Calculated properties

At the HISS level, an O vacancy with 2 La in place of 2 Hf beside it near the interface of amorphous HfO2 on monolayer WS2 (1.1 Å into the a-HfO$_2$ from interface 1) (remark: one site in one model; a nearby site is lower; a lower state of another sort isn't counted; involves a charge at which the stack's own anions bond to each other; the same calculation in HSE06 missed its lab check) shows an E$_t$ − E$_V$ (+2/0, ML WS$_2$) of 0.12 eV.